DFT results

MgHfAg2 (space group Fm-3m) by HSE06 -> computed energy band gap 0.00 eV